{"formula": "C14H13BrO4", "sg": "P-1", "xc": "r²SCAN+rVV10", "minimum C–H interatomic distance [Å]": 1.08, "minimum C–O interatomic distance [Å]": 1.21, "nearest-neighbour C–C distance [Å]": 1.33, "minimum C–Br interatomic distance [Å]": 1.90}
{"formula": "K2ReI2Br4", "sg": "No. 12", "xc": "r²SCAN+rVV10", "minimum Re–Br interatomic distance [Å]": 2.52, "minimum Re–I interatomic distance [Å]": 2.73, "minimum K–Br interatomic distance [Å]": 3.40}
{"formula": "Cs2PuO3", "sg": "Cmc21", "xc": "r²SCAN", "minimum Pu–O interatomic distance [Å]": 2.03, "minimum Cs–O interatomic distance [Å]": 2.99}
{"formula": "MoCr2Si6", "sg": "No. 21", "xc": "r²SCAN", "minimum Cr–Si interatomic distance [Å]": 2.44, "nearest-neighbour Si–Si distance [Å]": 2.44, "minimum Mo–Si interatomic distance [Å]": 2.54}
{"formula": "Ca2Ir2In3", "sg": "No. 12", "xc": "r²SCAN", "minimum Ir–In interatomic distance [Å]": 2.68, "minimum Ca–Ir interatomic distance [Å]": 2.96}
{"formula": "tetragonal germanium arsenide", "xc": "r²SCAN", "minimum Ge–As interatomic distance [Å]": 2.49}
{"formula": "NaAc(CN2)2", "sg": "No. 97", "xc": "r²SCAN", "minimum C–N interatomic distance [Å]": 1.23, "minimum Ac–N interatomic distance [Å]": 2.74, "minimum Na–N interatomic distance [Å]": 2.74}
{"formula": "La3PtAu3", "sg": "No. 12", "xc": "r²SCAN", "minimum Pt–Au interatomic distance [Å]": 2.76, "nearest-neighbour Au–Au distance [Å]": 2.80, "minimum La–Pt interatomic distance [Å]": 2.97, "minimum La–Au interatomic distance [Å]": 3.10}
{"formula": "VCuZn2", "sg": "No. 123", "xc": "r²SCAN", "minimum Cu–Zn interatomic distance [Å]": 2.55, "nearest-neighbour V–V distance [Å]": 2.70}
{"formula": "CaZnSn2", "sg": "P4/mmm", "xc": "r²SCAN", "minimum Ca–Sn interatomic distance [Å]": 3.21, "minimum Zn–Sn interatomic distance [Å]": 3.21}
{"formula": "C17H14O6", "sg": "No. 2", "xc": "r²SCAN+rVV10", "minimum H–O interatomic distance [Å]": 0.98, "minimum C–H interatomic distance [Å]": 1.08, "minimum C–O interatomic distance [Å]": 1.26, "nearest-neighbour C–C distance [Å]": 1.36}
{"formula": "Zr3RhSe", "sg": "Cmcm", "xc": "r²SCAN", "minimum Zr–Se interatomic distance [Å]": 2.61, "minimum Zr–Rh interatomic distance [Å]": 2.69}
{"formula": "C14H18O8", "sg": "No. 4", "xc": "r²SCAN+rVV10", "minimum C–H interatomic distance [Å]": 1.08, "minimum C–O interatomic distance [Å]": 1.21}
{"formula": "AgNiTe", "sg": "No. 129", "xc": "r²SCAN", "minimum Ni–Te interatomic distance [Å]": 2.62, "minimum Ag–Ni interatomic distance [Å]": 2.76}
{"formula": "Rb3RhO3", "sg": "No. 63", "xc": "r²SCAN", "minimum Rh–O interatomic distance [Å]": 1.84, "minimum Rb–O interatomic distance [Å]": 2.80}
{"formula": "Lu3CmS6", "sg": "P21/m", "xc": "r²SCAN", "minimum Lu–S interatomic distance [Å]": 2.60, "Cm–S nearest-neighbor distance [Å]": 2.85}
{"formula": "Hf3Ti2Ga3", "sg": "P63/mcm", "xc": "r²SCAN", "nearest-neighbour Ti–Ti distance [Å]": 2.72, "minimum Hf–Ga interatomic distance [Å]": 2.73}
{"formula": "Rb2NpF6", "sg": "No. 63", "xc": "r²SCAN", "minimum Np–F interatomic distance [Å]": 2.19, "minimum Rb–F interatomic distance [Å]": 2.89}
{"formula": "Zr2Pt9Sn", "sg": "P4/mmm", "xc": "r²SCAN", "nearest-neighbour Pt–Pt distance [Å]": 2.82, "minimum Zr–Pt interatomic distance [Å]": 2.82, "minimum Pt–Sn interatomic distance [Å]": 2.84}
{"formula": "CuAuO2", "sg": "No. 12", "xc": "r²SCAN", "minimum Cu–O interatomic distance [Å]": 1.86, "minimum Au–O interatomic distance [Å]": 2.00}
{"formula": "ScZrPd2", "sg": "No. 225", "xc": "r²SCAN", "minimum Sc–Pd interatomic distance [Å]": 2.87, "minimum Zr–Pd interatomic distance [Å]": 2.87}
{"formula": "Hf4Zn2Al5", "sg": "No. 10", "xc": "r²SCAN", "nearest-neighbour Zn–Zn distance [Å]": 2.53, "minimum Zn–Al interatomic distance [Å]": 2.64, "nearest-neighbour Al–Al distance [Å]": 2.72, "minimum Hf–Zn interatomic distance [Å]": 2.83}
{"formula": "Zr2Ti3Ga4", "sg": "P21/c", "xc": "r²SCAN", "nearest-neighbour Ga–Ga distance [Å]": 2.51, "minimum Ti–Ga interatomic distance [Å]": 2.57, "minimum Zr–Ga interatomic distance [Å]": 2.77}
{"formula": "NiRh3As2", "sg": "No. 72", "xc": "r²SCAN", "minimum Rh–As interatomic distance [Å]": 2.34, "minimum Ni–As interatomic distance [Å]": 2.39}